Crystal & Symmetry & Theory & Absorption of a small sphere in water (400 to 700 nm) [μm²/μm³] & Absorption of a small sphere in water (700 to 1350 nm) [μm²/μm³] \\
\hline
SrPd$_{9}$Al$_{2}$ & I4$_{1}$/amd & r2SCAN meta-GGA & 17 & 6.8 \\